DFT results

formula	space group	case	method	remark	result
Pb8ScZr7	Cm	-	PET-OMAD-S (machine-learned potential)	-	elastic Debye temperature 197.3 K
Ca3ZnO	R-3m	F substituting for O, 1 in 7	r2SCAN	-	substitution energy 0.5 eV
Ga2AlP2As	Pmm2	neutral Al vacancy (next to 2 As and 2 P), 24-atom cell, from the pure elements	HSE06	doubtful: it includes the strain energy of another functional's geometry	formation energy 5.1 eV
PdMg2	I4/mcm	-	mBEEF	doubtful	density of states within about 0.2 eV of the Fermi level 0.243 states/eV per atom
Zn6CuZr2	P-3m1	-	r2SCAN	-	formation energy -0.2 eV/atom
InCuPtHf (110) surface	F-43m	9.1-Å-thick slab	HSE06	doubtful	density of states within about 0.2 eV of the Fermi level 0.354 states/eV per atom
Al8Co7Ti	Fd-3m	far configuration	BEEF-vdW	-	density of states within about 0.4 eV of the Fermi level 0.591 states/eV per atom; spin polarisation near the Fermi level 29.54 %; net spin moment of the cell 4.702 μB; largest spin moment on one atom 0.764 μB
Al3ZnSr2	Cm	-	WC	-	density of states within about 0.4 eV of the Fermi level 0.454 states/eV per atom